Calculations on Tm7P3S6 (P-31m) with DD-RSH-CAM (remark: 4f levels left out) yield a theoretical E_gap of 1.13 eV.

Calculations on MgAl2O4 (I41/amd) with HSE06 yield a theoretical smallest direct gap of 7.08 eV.

Calculations on Se6S (C2) with r2SCAN yield a mass density of 4.14 g/cm³, an energy relative to competing phases of 8 meV per atom and an atomization energy per atom of 2.58 eV atom⁻¹.

With r2SCAN, we obtain for YB₄(2 2 1) surface (P4/mbm) a γ_surf of 1.98 J m⁻².